DFT results

NbO5Ta [#26] was studied in PBE, where its Voigt–Reuss–Hill shear modulus equals 21.65 GPa, its isotropic Young's modulus in the Voigt–Reuss–Hill (VRH) scheme equals 48.27 GPa and its ΔE_mix vs. Pbam Ta2O5 and Pbam Nb2O5 equals 1.478 meV atom⁻¹.
Y2Sc3InN6 [Pm] was studied in r²SCAN, where its m_e* equals 0.50 m₀.
Within LDA, a (11-20)-oriented AuGeLu surface [#186] (film 8.7 angstroms in thickness) (remark: doubtful) is found to have a DOS within ~0.2 eV of E_F of 0.312 states/eV per atom.
Neutral Ga_Mn in Ga4Mn [#229] (30-atom supercell) was studied in optB88-vdW, where its DOS within ~0.4 eV of E_F equals 0.437 states/eV per atom, its spin polarization around the Fermi energy equals 9.60 %, its total spin moment per cell equals 1.885 μ_B and its largest local magnetic moment (spin contribution) equals 1.062 μ_B.
Na_Ca (next to 1 Ca, 12 Mg and 3 Sr) in Ca3Mg8Sr [#156] (site fraction 1/9) was studied in PBE, where its a equals 6.322 Å, its c lattice constant equals 10.06 Å, its average distance from the impurity site to the 16 nearest atoms equals 3.737 Å and its relative change in volume per atom equals -0.135 %.
Within LDA, a (100)-oriented Mg3O5Zn2 surface [#12] (film 8.6 angstroms in thickness) is found to have an electron work function of 5.1 eV.
a (10-11)-oriented Al surface [#166] (film 17.5 angstroms in thickness) was studied in r²SCAN, where its theoretical electronic band gap equals 0.0 eV. When bulk Al (phase not stated) is measured, the band gap is 0 eV (a metal, no gap).
Within PBEsol, a (11-20)-oriented Li2Pt surface [#191] (film 12.5 angstroms in thickness) is found to have a mean nearest-neighbour (NN) spacing of 2.453 Å, a film thickness measured between the outermost atomic centers of 10.54 Å and a minimum distance between any two atoms of 2.350 Å.
Within PBE+D3(BJ), H_O in alpha-OSn (-0.75% equibiaxial strain parallel to (001), H doping level 12.5%) is found to have a DOS within ~0.4 eV of E_F of 0.171 states/eV per atom.
Within PBE+D3(BJ), neutral W_Mo (next to 5 S and 1 Se) in Mo2S7SeW2 [#6] (24-atom supercell, referenced to the pure elements) is found to have a ΔE_f of 0.2 eV.
A freestanding sheet of PdS6Ta2 [#12] (1-layer slab) was studied in LDA (remark: doubtful: it includes the strain energy of another functional's geometry), where its formation energy per atom equals -1.0 eV atom⁻¹.
Within LDA, the (110) surface of Pb2SSe [P4/mmm] (6.0 Å film) is found to have an electron affinity (EA) of 3.3 eV.
Within r²SCAN, neutral Va_Ti in IrO4Ti [#113] (24-atom supercell) is found to have an average displacement of first-nearest-neighbor atoms away from the defect site of 0.150 Å and a maximum displacement of a host atom from its unrelaxed position of 0.265 Å.
Within PBEsol, TiCrH [Amm2] is found to have a formation energy per atom of -0.1 eV atom⁻¹.
O4SnZn2 [#55] was studied in PBEsol, where its Voigt–Reuss–Hill shear modulus equals 60.26 GPa and its isotropic Young's modulus in the Voigt–Reuss–Hill (VRH) scheme equals 160.8 GPa.
Al3PAsSb [Cm] was studied in PBEsol, where its a equals 13.51 Å, its unit cell dimension b equals 4.075 Å, its c lattice constant equals 5.754 Å, its ρ_calc equals 3.577 g/cm3, its mean nearest-neighbour (NN) spacing equals 2.435 Å and its lattice parameter β (conventional cell) equals 115.2 deg.
Within PBE+D3(BJ), a freestanding sheet of boehmite (AlHO2) [#36] (1-layer slab) is found to have a formation energy per atom of -2.3 eV atom⁻¹.
Within PBEsol+D3(BJ), Ge_In in AsGaInP [#156] (site fraction 1/9) (remark: doubtful: it includes the strain energy of another functional's geometry) is found to have a substitution energy of 0.9 eV.
Within r²SCAN, Be substituting for Ga (next to 3 As and 1 P) in Ga3PAs2 [P3m1] (1 in 12) is found to have a theoretical widest band gap in the vicinity of the Fermi level of 1.237 eV and a theoretical HOMO-LUMO energy gap ΔE_HL of 0.000 eV.
Within PBE, a (10-10)-oriented NW surface [#186] (film 10.1 angstroms in thickness) is found to have an electron work function of 4.8 eV. As measured, NW (phase not stated) has a work function of 5 eV.
Within rev-vdW-DF2, Sb substituting for Se in trigonal Se [P3121] (1 in 27) (remark: doubtful: it includes the strain energy of another functional's geometry) is found to have a substitution energy of 0.0 eV.
Neutral Va_Sc (site 4 of 4) in In2N7Sc4Y [#8] (28-atom supercell) was studied in SCAN (remark: doubtful: the moment doesn't fit the electron count, so bands are partly filled on this k-mesh), where its total spin moment per cell equals 2.74 μ_B and its largest local magnetic moment (spin contribution) equals 0.331 μ_B.
A neutral Zn vacancy (site 2 of 2) in 4H-ZnS [P63mc] (32-atom cell, S-rich) was studied in LDA (remark: doubtful: it includes the strain energy of another functional's geometry), where its ΔE_f equals 2.4 eV.
Se_P in AlGaP2 [#115] (site fraction 1/16) was studied in MACE-MPA-0 (machine-learned potential), where its substitution energy equals 0.0 eV.